formula  space group  case  functional  remark  result
CuSnBi  R-3m  at p = 1.5 GPa  DFT (LDA)  doubtful  D(E) averaged from about 0.2 eV below to about 0.2 eV above E_F 0.361 states/eV per atom
Ni2CuSn  Fm-3m  +3% shear strain between [110] and [001]  DFT-PBEsol  -  D(E) averaged from about 0.2 eV below to about 0.2 eV above E_F 0.538 states/eV per atom; mean Fermi velocity ⟨v_F⟩ 6.184 10⁵ m/s; energy relative to the unstrained structure 3.551 meV/atom; τ 2.980 GPa
Mg₃Au₄Al  I4/mmm  -  r2SCAN+SOC  -  D(E) averaged from about 0.2 eV below to about 0.2 eV above E_F 0.246 states/eV per atom
VMo₃Au₂  P1  -  DFT (LDA)  -  D(E) averaged from about 0.2 eV below to about 0.2 eV above E_F 0.736 states/eV per atom
NbSn₂S₂Se₄  P3m1  +2.4% isotropic strain within the (0001) plane  rev-vdW-DF2  -  D(E) averaged from about 0.2 eV below to about 0.2 eV above E_F 0.429 states/eV per atom; mean biaxial stress (tension positive) 3.053 GPa
TiZrCN  R3m  -0.8% uniaxial strain along [1-100]  v2-sregTM  -  D(E) averaged from about 0.2 eV below to about 0.2 eV above E_F 0.303 states/eV per atom; mean Fermi velocity ⟨v_F⟩ 6.563 10⁵ m/s
A7 P  R-3m  -2% biaxial strain in the (0001) plane  HSE12s  -  D(E) averaged from about 0.2 eV below to about 0.2 eV above E_F 0.148 states/eV per atom
Ni₃AgPb₂Bi  Cm  using the Ni₃AgSn₂Bi cell parameters  optPBE-vdW  -  D(E) averaged from about 0.2 eV below to about 0.2 eV above E_F 0.536 states/eV per atom